First-principles data

With r2SCAN meta-GGA, we obtain for N trapped at a vacancy of Ti in titanium monosilicide in Pnma, orthorhombic (nitrogen with 2 Si and 3 Ti in its coordination shell) an energy quantum of the softest of the three localised nitrogen vibrations with the host held fixed of 53 meV, an energy quantum of the second-highest of the three localised nitrogen vibrations with the host held fixed of 54 meV and a highest vibrational mode energy ħω of N (host atoms fixed) of 55 meV.
Calculations on diffusion of interstitial nitrogen in metallic rhodium in Fm-3m, cubic (highest-energy TS for 3D migration, N neighbors: 3 Rh) with r2SCAN meta-GGA yield a ħω of N (softer of two modes perpendicular to the path, fixed host) of 87 meV and a ħω of N (stiffer of two modes perpendicular to the path, fixed host) of 87 meV.
With RPBE, we obtain for N trapped at a vacancy in Fe in Im-3m (ferromagnetic, N next to 5 Fe) an energy quantum of the softest of the three localised nitrogen vibrations with the host held fixed of 60 meV, an energy quantum of the second-highest of the three localised nitrogen vibrations with the host held fixed of 60 meV and a highest vibrational mode energy ħω of N (host atoms fixed) of 67 meV.